## ZnSnPb5Se7 (R3m)
LDA results
theoretical band gap: 0.35 eV

## CsPtF6 (R-3m)
WC results
theoretical band gap: 0.00 eV

## Pb4SSe2Te (I-42m), on the lattice of Hg4SSe2Te
optB88-vdW results
theoretical band gap: 0.00 eV

## AlCu2Ag (P4/mmm)
LAK results
theoretical band gap: 0.00 eV